Co₂FeSn (Pmn2₁, orthorhombic) by r2SCAN -> atomic volume 14 Å^3/atom